Within PET-OMAD-S (machine-learned potential), Pt2PdIn4 [R-3m] is found to have a B_0 of 103 GPa.

The (11-20) surface of LaNiCuGa [R3m] (6.3 Å film) was studied in r²SCAN+rVV10, where its average DOS within approximately ±0.2 eV of the Fermi level equals 0.755 states/eV per atom.

Within HISS, a neutral Zn vacancy defect in MgTi2Pd4Zn [R-3m] (supercell size: 32 atoms) is found to have an average DOS within approximately ±0.4 eV of the Fermi level of 0.594 states/eV per atom.

Within sX-LDA, Pb2SnS3(010) surface [Imm2] (8.8 Å slab) (remark: doubtful: it includes the strain energy of another functional's geometry) is found to have a surface energy per unit area of 0.3 J m-2.

Within r²SCAN+SOC, a neutral Ca vacancy defect (next to 6 Ca and 6 Sr) in Sr2Ca4La [P3m1] (supercell size: 28 atoms) is found to have an average DOS within approximately ±0.4 eV of the Fermi level of 1.335 states/eV per atom.

Hf5ZrAlAs2 [Amm2] was studied in HISS, where its average DOS within approximately ±0.4 eV of the Fermi level equals 0.240 states/eV per atom and its enthalpy of mixing ΔH_mix from the P-62m end members Zr6AlAs2 and Hf6AlAs2 equals 14.40 meV/atom.

Pt8Ga [I4/mmm] was studied in DFT-PBEsol, where its average DOS within approximately ±0.2 eV of the Fermi level equals 0.955 states/eV per atom, its Voigt–Reuss–Hill shear modulus equals 70.82 GPa, its E_Hill equals 195.5 GPa, its stiffness matrix element C11 equals 395.8 GPa, its stiffness matrix element C12 equals 184.5 GPa and its stiffness matrix element C13 equals 237.8 GPa.

The (001) surface of La2Ni3Si2 [C2/m] (5.9 Å film) was studied in r²SCAN+rVV10, where its work function Φ equals 3.7 eV.

Within DFT-r2SCAN, BaIrAlO6(11-20) surface [P312] (10.1 Å slab) is found to have a VBM depth below vacuum of 5.8 eV.

Within HISS, Mg4MnNi7 [C2221] (pair in the middle configuration) (remark: doubtful: it includes the strain energy of another functional's geometry) is found to have an energy change ΔE on forming the pair from isolated defects of 3.769 eV.

Neutral antisite Ge on the Si sublattice (site 2 of 7) in GeSi13 [C2] (supercell size: 56 atoms) was studied in GFN1-xTB (tight binding), where its calculated largest eigenvalue gap in the neighborhood of the Fermi level equals 0.480 eV and its calculated HOMO-LUMO gap equals 0.480 eV.

Within HISS, the (311) surface of RaF2 [Fm-3m] (9.5 Å film) is found to have an electron affinity χ of 1.0 eV.

Sc4HfN5(010) surface [Immm] (4.5 Å slab) was studied in GAM, where its calculated energy band gap equals 0.0 eV.

A (110) film of ThIrBi (about 7 Å thick, with La for the outermost Th) was studied in DFT-r2SCAN, where its average DOS within approximately ±0.2 eV of the Fermi level equals 0.766 states/eV per atom.

ZrMo4(100) surface [I4/m] (3.6 Å slab) was studied in DFT-r2SCAN, where its average DOS within approximately ±0.2 eV of the Fermi level equals 1.034 states/eV per atom.

Zn at the Ni position in HfNiSi2 [P4/nmm] (site fraction 1/8) was studied in DFT-PBEsol, where its substitution energy E_sub equals 1.0 eV.

TiNi4 [I4/m] was studied in DFT-HSE06, where its average DOS within approximately ±0.4 eV of the Fermi level equals 0.704 states/eV per atom, its Voigt–Reuss–Hill shear modulus equals 62.94 GPa, its E_Hill equals 171.2 GPa, its stiffness matrix element C11 equals 277.1 GPa, its stiffness matrix element C12 equals 152.3 GPa and its stiffness matrix element C13 equals 182.6 GPa.

Within optB88-vdW, Hf6Sn2Ge(10-10) surface [P-62m] (19.6 Å slab) (remark: doubtful: it includes the strain energy of another functional's geometry) is found to have a surface energy per unit area of 1.9 J m-2.

Within DFT-HSE06, Au2AgZn(11-20) surface [R-3m] (13.1 Å slab) is found to have a calculated energy band gap of 0.0 eV.

Ga2AlP2Sb(010) surface [Cm] (4.0 Å slab) was studied in PBEsol+D3(BJ), where its electron affinity χ equals 3.7 eV.

Within DFT (LDA), a neutral P vacancy defect (site 4 of 7) in In7GaP7Sb [Cm] (supercell size: 32 atoms, reference: pure elements) (remark: doubtful: it includes the strain energy of another functional's geometry) is found to have a formation energy E_f of 2.3 eV.

Na4Li4HfSnO8 [P-1] was studied in DFT-PBEsol (remark: doubtful: it relaxed to a cell whose proportions differ from the given one's by over 8%), where its average volume per atom equals 12 Å³ per atom.

Within r²SCAN+D3(BJ)-ATM, a neutral Ca vacancy defect (next to 6 Ca, 2 Sn and 6 Zn) in Ca6Zn5Sn [Immm] (supercell size: 24 atoms, reference: pure elements) is found to have a formation energy E_f of 1.6 eV.

Ir at the Rh position (site 2 of 3) in Ca2RuRh3Si4 [P-4m2] (site fraction 1/12) was studied in DFT-r2SCAN, where its substitution energy E_sub equals 0.0 eV.

The (10-10) surface of Zr2Ta3Ir [P63/mmc] (4.8 Å film) was studied in DFT-r2SCAN, where its average DOS within approximately ±0.2 eV of the Fermi level equals 1.312 states/eV per atom.

Within DFT-r2SCAN, Hf3Zr4TaN8 [P3m1] is found to have an a of 3.135 Å and a unit-cell edge length c of 21.91 Å.

In5As4Sb(100) surface [Imm2] (8.7 Å slab) was studied in optB86b-vdW, where its VBM depth below vacuum equals 4.9 eV.

Within DFT-PBEsol, Mg2Cd3STe4 [Imm2] is found to have a calculated smallest direct gap of 0.925 eV.

Within DFT (LDA), Ti4SnN2O [P-6m2] is found to have an average DOS within approximately ±0.4 eV of the Fermi level of 0.530 states/eV per atom.

The (0001) surface of MnFe2Ni2 [R-3m] (12.0 Å film) was studied in r²SCAN+rVV10, where its average DOS within approximately ±0.2 eV of the Fermi level equals 0.804 states/eV per atom, its near-E_F spin polarization equals -63.31 % and its largest on-site spin moment equals 3.732 Bohr magnetons.

Within DFT-r2SCAN, AgHg2GaS4 [I-42m] is found to have an a of 5.843 Å and a unit-cell edge length c of 11.14 Å.

Neutral antisite Hf on the Fe sublattice in HfFeIn5 [Pmmm] (supercell size: 28 atoms) was studied in DFT-PBEsol, where its average DOS within approximately ±0.4 eV of the Fermi level equals 0.580 states/eV per atom, its near-E_F spin polarization equals -15.30 %, its net spin magnetic moment per cell equals 2.031 Bohr magnetons and its largest on-site spin moment equals 1.687 Bohr magnetons.